Within GGA-PBE, Mn$_4$Al$_{13}$Ge$_4$ (space group F$\bar{4}$3m, no. 216) is found to have a largest spin moment on one atom of 0.400 μB.